First-principles data

## orthorhombic YInZnS$_{3}$ in No. 63, point defect Zn$_{\mathrm{In}}^{×}$, 36-atom supercell, referenced to the pure elements
r2SCAN+rVV10 results
remark: doubtful: the cell's symmetry or starting geometry may have kept it from a lower structure
defect formation enthalpy ΔH$_{f}$: 1.68 eV

## tetragonal HfNi$_{9}$Si$_{2}$ in No. 123, point defect v$_{\mathrm{Ni}}^{×}$ (site 2 of 4), 48-atom supercell, referenced to the pure elements
MS-B86bl results
remark: doubtful: it includes the strain energy of another functional's geometry
defect formation enthalpy ΔH$_{f}$: 1.79 eV

## cubic Co$_{2}$AlSi in No. 225, point defect Si$_{\mathrm{Co}}^{×}$, 32-atom supercell, referenced to the pure elements
DFT (PBEsol) results
defect formation enthalpy ΔH$_{f}$: 2.97 eV

## monoclinic ordered In$_{0.2}$Al$_{0.8}$As$_{0.6}$Sb$_{0.4}$ in No. 8, point defect As$_{\mathrm{Al}}^{×}$ (next to 2 As and 2 Sb), 30-atom supercell, referenced to the pure elements
r2SCAN meta-GGA results
defect formation enthalpy ΔH$_{f}$: 2.05 eV